r2SCAN+U predicts that GdMoO$_4$ [I4$_1$/amd] has a shortest Mo–O distance of 1.83 Å and a shortest Gd–O distance of 2.33 Å.

DFT (r2SCAN) predicts that KFe$_2$Se$_3$ [Cmcm] has a shortest Fe–Se distance of 2.34 Å and a shortest K–Se distance of 3.56 Å.

DFT (r2SCAN) predicts that tetragonal TlBa2PrCu2O7 [P4/mmm] has a shortest Cu–O distance of 1.95 Å, a shortest Tl–O distance of 2.07 Å, a shortest Pr–O distance of 2.49 Å and a shortest Ba–O distance of 2.58 Å.

DFT (r2SCAN) gives Ba$_3$ScRhO$_6$ [R-3c] a shortest Rh–O distance of 2.08 Å, a shortest Sc–O distance of 2.15 Å and a shortest Ba–O distance of 2.63 Å.

r2SCAN+U gives In$_3$MoO$_7$ [P2$_1$] a shortest Mo–O distance of 1.81 Å and a shortest In–O distance of 2.10 Å.

r2SCAN+rVV10 gives Ba$_3$Mn$_2$S$_6$ [I4/mmm] a shortest Mn–S distance of 2.31 Å and a shortest Ba–S distance of 3.14 Å.

DFT (r2SCAN) gives γ-ZrH [P42/mmc] a shortest Zr–H distance of 2.04 Å.

r2SCAN+rVV10 predicts that Y$_6$C$_2$N [C2/m] has a shortest Y–C distance of 2.43 Å and a shortest Y–N distance of 2.43 Å.

DFT (r2SCAN) gives delafossite LuAgO$_2$ [R-3m] a shortest Ag–O distance of 2.07 Å and a shortest Lu–O distance of 2.23 Å.

r2SCAN+rVV10 gives Hg$_2$Ge$_2$As$_3$P [C2] a shortest Ge–P distance of 2.35 Å, a shortest Ge–As distance of 2.43 Å and a shortest Hg–P distance of 2.53 Å.

DFT (r2SCAN) predicts that Ag$_3$AuS$_2$ [I4$_1$32] has a shortest Au–S distance of 2.35 Å and a shortest Ag–S distance of 2.64 Å.

DFT (r2SCAN) predicts that InAl(BO3)2 [R-3] has a shortest B–O distance of 1.38 Å, a shortest Al–O distance of 1.91 Å and a shortest In–O distance of 2.19 Å.

r2SCAN+U gives Ag$_3$Fe(AsO$_4$)$_2$ [C2/m] a shortest As–O distance of 1.68 Å, a shortest Fe–O distance of 2.02 Å and a shortest Ag–O distance of 2.21 Å.

DFT (r2SCAN) predicts that PbPdF4 [I4/mcm] has a shortest Pd–F distance of 1.99 Å and a shortest Pb–F distance of 2.55 Å.

r2SCAN+U predicts that VO [Pmmn] has a shortest V–O distance of 2.15 Å.

r2SCAN+U predicts that La4NiO8 [Cmmm] has a shortest Ni–O distance of 1.82 Å and a shortest La–O distance of 2.27 Å.

DFT (r2SCAN) gives filled skutterudite ThRu$_4$P$_{12}$ a shortest P–P distance of 2.33 Å, a shortest Ru–P distance of 2.35 Å and a shortest Th–P distance of 3.10 Å.

DFT (r2SCAN) gives Cs$_3$B$_6$H$_{12}$Se$_4$Br [P6$_3$mc] a shortest B–H distance of 1.20 Å, a shortest B–Se distance of 2.06 Å, a shortest Cs–H distance of 3.16 Å and a shortest Cs–Br distance of 3.63 Å.

r2SCAN+U predicts that majindeite (Mg$_2$Mo$_3$O$_8$) has a shortest Mg–O distance of 1.89 Å and a shortest Mo–O distance of 2.00 Å.

r2SCAN+U predicts that NaMnF$_3$ [Pnma] has a shortest Mn–F distance of 2.11 Å and a shortest Na–F distance of 2.27 Å.

DFT (r2SCAN) predicts that KHoW$_2$O$_8$ [C2/c] has a shortest W–O distance of 1.78 Å, a shortest Ho–O distance of 2.25 Å and a shortest K–O distance of 2.77 Å.

r2SCAN+rVV10 predicts that SrCd$_2$As$_2$ [P-3m1] has a shortest Cd–As distance of 2.72 Å and a shortest Sr–As distance of 3.17 Å.

DFT (r2SCAN) gives tetragonal YNbO$_4$ [I4$_1$/a] a shortest Nb–O distance of 1.87 Å and a shortest Y–O distance of 2.34 Å.

r2SCAN+rVV10 predicts that PbS$_3$ [P2$_1$/m] has a shortest S–S distance of 1.90 Å and a shortest Pb–S distance of 2.69 Å.